Simulation summary

r²SCAN run on a-InGaZnO4 cooled at a rate of 3 × 10¹² K/s, In atom (bonded to 5 O; to 4 O without the defect; 2.39 Å from the defect) at interstitial H (charge -1; as a hydroxyl; nearest metals Ga at 2.4 Å, In at 2.4 Å, Zn at 2.4 Å, In at 2.7 Å and Ga at 3.4 Å) (remark: such values missed their lab check, which had only other elements; a learned potential made the glass; metals trap two of the electrons, and in HSE06 such forms are almost never as stable as charge +1; includes a lasting rearrangement of the glass) finished: C_Q(¹¹⁵In) = -154 MHz, electric-field-gradient (EFG) asymmetry η = 0.43